Computed values

[DFT-PBEsol] Ta2Co3NiSi4 (space group C222): enthalpy of formation = -0.56 eV atom⁻¹
[DFT-PBEsol] Ca2Ir2Pb (space group Immm), on the lattice of Ca2Ir2Al: mean density of states in a window of roughly ±0.2 eV centred on E_F = 0.442 states/eV per atom
[TM] IrSb (space group F-43m): mean density of states in a window of roughly ±0.2 eV centred on E_F = 0.583 states/eV per atom, average band velocity magnitude at E_F = 7.433 10⁵ m/s, energy relative to the P63/mmc phase = 641.0 meV per atom
[DFT-r2SCAN] TaMo2 (space group Fd-3m), on the lattice of TaV2: Poisson's ratio ν_H in the Hill approximation = 0.414, polycrystalline longitudinal elastic wave velocity v_l = 5.972 km s⁻¹, shear sound speed (polycrystalline) = 2.282 km s⁻¹, Debye temperature from elastic constants = 312.8 K
[B3LYP] R-Nb2O5 (space group C2/m): theoretical minimum direct band gap = 4.794 eV [experimental value: Nb2O5 (orthorhombic, Pbam): band gap 3.5 eV]
[MACE-MPA-0 (machine-learned potential)] HfV4CN4 (space group R3m): wavenumber of the lowest-lying optical phonon at the Brillouin zone centre (negative if imaginary) = 79.85 cm-1
[DFT-PBEsol] BaOsGeO6 (space group P312): V/N = 14.4 Å³/atom
[DFT-PBEsol] ZrTiB2 (space group P21/c), on the lattice of TiVB2: mean density of states in a window of roughly ±0.4 eV centred on E_F = 0.513 states/eV per atom
[DFT-HSE06] CaSc2FeO6 (space group R-3): maximum spin magnetic moment on a single atom = 2.042 μ_B
[MACE-MPA-0 (machine-learned potential)] PtPd5 (space group C2/m): enthalpy of formation = -0.02 eV atom⁻¹
[MS1] AgHF2 (space group P63/mmc), +0.8% biaxial strain in the (0001) plane: V/N = 14.6 Å³/atom
[PET-MAD-S 1.6 (machine-learned potential)] InAl5P2As4 (space group Cm): bulk modulus K = 69 GPa